## α-cristobalite SiO2(101) with 4.9 single silanols per nm², band of the Si-O stretch of OH bonded to Si (mixed with the wag of CH2 bonded to C and Ru; motion of the slab's own bonds; the higher in wavenumber of 2 such; one mode per cell) at the reacting site after the step O-H* + Ru(EtCp)(dmpd) → O-Ru(dmpd)* + EtCpH (dmpd = 2,4-dimethylpentadienyl), 1.6 nm² cell
r2SCAN+rVV10 results
remark: not checked against measurements; the product may have lower forms
surface-normal component of the infrared intensity per cell: 6.8 km/mol